First-principles data

pristine Ru(0001), reaction HfI4 → HfI3* + I* at a full inhibitor layer of ethanol (bound by EtOH → C2H5O* + ½ H2; 5.7 per nm²), 1.57 nm² slab cell, gas phase at 10 Pa by transition-state theory on optB88-vdW//r²SCAN+rVV10 (remark: not checked against measurements; a product has no bond to the surface, and might desorb; from a constrained structure, not a true saddle; includes a rearrangement of the surface; other bonds change too; the inhibitors move aside, over an unknown barrier; the top may be a constrained point on the way into the layer; with estimated vibrations) => decadic logarithm of the reverse reaction rate constant, k in s⁻¹, at 250 °C -26.7
free-standing Hf0.5Zr0.5O2 slab (parent phase: polar orthorhombic Pca21, orientation: (010), cation layers: 2), polarization along c, alternating Hf and Zr planes, 2 O per 27 Å² cell on each surface replaced by 2 F each by r²SCAN+rVV10 (remark: not checked against measurements; it may have no barrier to the lower form; only metastable) => average bond distance in metal layer 1 counting inward from the surface (mean of top and bottom) 2.087 Å